Calculated properties

DFT-r2SCAN gives Co2AlSi2 (P-3m1) an unscreened Drude plasma frequency ħω_p of 4.52 eV, a minimum unscreened plasma energy over polarizations of 3.79 eV, a lowest-energy plasmon of 20.79 eV, a solar absorptance at zero transmittance of 53 %, a visible light transmittance of a 10 nm film of 38 % and a spectral extent of optical hyperbolicity of 0.00 eV.